formula & symmetry & system & functional & remark & result \\
\hline
Al2 Ti1 V1(110) surface & P4/mmm & slab thickness = 3.8 Å & PBEsol+SOC & doubtful: it includes the strain energy of another functional's geometry & surface energy 1.88 J m-2 \\
Nb2 Pt1 Si2 & C2/m & - & GGA-PBEsol & doubtful: the average over energy may be far from the value at the Fermi level itself, and can even change the other way & density of states N(E) averaged over approximately EF ± 0.4 eV 0.418 states/eV per atom \\
α-V2O5 & Pmmn & Ga substituting for V, 1 in 8 & GGA-PBEsol & - & total spin magnetic moment of the cell 1.988 Bohr magnetons; highest spin moment of any atom 1.057 Bohr magnetons \\
Al2 Cu1 Li1 Se4 & I-42m & Ge atom occupying an Al lattice site (GeAl), 1 out of 8 & MACE-MPA-0+D3(BJ) (machine-learned potential) & - & substitution energy E_sub 2.04 eV \\
Ba2 Rh1 & P-3m1 & neutral vacant Ba site (VBa) (site 1 of 3), 36-atom simulation cell & r²SCAN & - & average outward displacement of the defect's nearest neighbors 0.363 Å; maximum host-atom displacement Δr_max 0.528 Å \\
Ca1 P2 Ru2 & I4/mmm & K atom occupying a Ca lattice site (KCa), 1 out of 5 & HSE & - & substitution energy E_sub 2.25 eV \\
In1 P1 Rb1 & C2/m & neutral vacant P site (VP), 36-site supercell, all Δμ = 0 relative to the elemental phases & r2SCAN+D3(BJ) & - & ΔEf 2.27 eV \\
In7 Mg1 Sr2 & P-4m2 & Zn atom occupying an In lattice site (ZnIn) (site 2 of 5), 1 out of 28 & r²SCAN & - & substitution energy E_sub 0.06 eV \\
Pb4SnS2Se3 & Cm & (010) surface, 8.5 Å film & HSE & - & electron affinity χ 3.17 eV \\
Al2 Pd1 Pt8(100) surface & C2/m & slab thickness = 13.3 Å & GGA-PBEsol & - & E_vac − EF 4.92 eV \\
Ge1 Si5(100) surface & Pmn2_1 & hydrogen-terminated film, 7.7 Å thick & DFT-LDA & - & calculated Eg (direct) 1.114 eV \\
O8 Si1 Zr3 & I-42m & neutral vacant Zr site (VZr) (4-fold site), 24-atom simulation cell & BLYP & - & total spin magnetic moment of the cell 4 Bohr magnetons; highest spin moment of any atom 0.695 Bohr magnetons \\
I3 Tl1(001) surface & Pnma & slab thickness = 9.6 Å & r²SCAN & - & electron affinity χ 4.42 eV \\
Mo2 Re1 S5 Te1 & Cm & - & rev-vdW-DF2 & - & density of states N(E) averaged over approximately EF ± 0.4 eV 0.343 states/eV per atom \\
Ca1 In2 O6 Ti1 & R3 & neutral vacant Ca site (VCa), 40-site supercell, all Δμ = 0 relative to the elemental phases & r2SCAN+D3(BJ)-ATM & doubtful: it includes the strain energy of another functional's geometry & ΔEf 9.78 eV \\
Hf2 Ni2 Ti1(001) surface & Immm & slab thickness = 8.4 Å & vdW-DF3-opt2 & doubtful: it includes the strain energy of another functional's geometry & surface energy 2.34 J m-2 \\